compound & symmetry & case & method & remark & result \\
\hline
tetragonal NbAu & P4/mmm, tetragonal & - & PBEsol & - & wavenumber of the lowest-lying optical phonon at the Brillouin zone centre (negative if imaginary) 133.6 cm-1 \\
hexagonal LiIBr2 & P6_3/mmc, hexagonal & -1% [1-100] uniaxial strain & PBEsol & doubtful & mean electronic dielectric constant ε∞ 5.152; direction-averaged n(0) 2.270 \\
Sc2IrCu & Fm-3m & - & r²SCAN & - & density of electronic states g(E) within roughly 0.2 eV on either side of the Fermi level 0.554 states/eV per atom; average electron speed at the Fermi level 5.175 10⁵ m/s; polarization-averaged intraband plasma energy 4.907 eV; direction-averaged ρλ 11.22 10⁻¹⁶ Ω m² \\
Sr2Zn2GeSn & P-6m2 & - & AM05+SOC & - & density of electronic states g(E) within roughly 0.2 eV on either side of the Fermi level 0.297 states/eV per atom \\
AgCd2InS4 & I-42m & - & PBE0 & - & calculated min. direct gap 2.428 eV; modulus of rigidity (Hill average) 17.92 GPa; E_Hill 48.74 GPa; elastic constant C11 71.78 GPa; elastic constant C12 51.42 GPa; elastic constant C13 51.55 GPa \\
monoclinic Lu2Ge2O7 & C2/m, monoclinic & - & SevenNet-l3i5 (machine-learned potential) & - & bulk modulus B0 133 GPa \\
AlGaN2 & R3m & -0.8% biaxial strain in the (0001) plane & SCAN & - & calculated band gap 3.04 eV \\
TlMgAlI2Br4 & C2 & - & PBEsol & - & hole eff. mass (directional harmonic avg.) 0.747 mₑ; modulus of rigidity (Hill average) 6.93 GPa; E_Hill 18.50 GPa; Voigt-Reuss-Hill Poisson ratio ν_VRH 0.334; longitudinal wave velocity of the polycrystalline aggregate 2.453 km/s \\
trigonal Ag2SbGaO4 & P-3m1, trigonal & - & HSE06 & - & ΔEf -0.78 eV atom⁻¹ \\
tetragonal YScV2O8 & I-4m2, tetragonal & - & r²SCAN & - & hole eff. mass (directional harmonic avg.) 4.080 mₑ; highest zone-center phonon frequency of the computed cell 941.0 cm-1; ΔE_mix vs. I41/amd YVO4 and I41/amd ScVO4 15.57 meV atom⁻¹ \\
tetragonal MgNi2Ga & P4/mmm, tetragonal & - & RPA@r2SCAN & - & ΔEf -0.30 eV atom⁻¹ \\
HfAu4 & I4/m & - & r²SCAN & - & calculated band gap 0.00 eV \\
V5FeRu2 & Cmmm & - & PET-OMat-S (machine-learned potential) & - & bulk modulus B0 215 GPa \\
NbNiCo4 & F-43m & on the lattice of NbRhCo4 & LDA (VWN) & - & density of electronic states g(E) within roughly 0.2 eV on either side of the Fermi level 1.836 states/eV per atom; spin polarisation of the electronic states near the Fermi level -66.24 %; maximum spin magnetic moment on a single atom 0.959 Bohr magnetons \\
Cs2RbI3 & P-3m1 & - & mBEEF & - & ΔEf -1.85 eV atom⁻¹ \\
monoclinic Ta4CN & C2/m, monoclinic & - & PET-OMat-S (machine-learned potential) & - & bulk modulus B0 250 GPa \\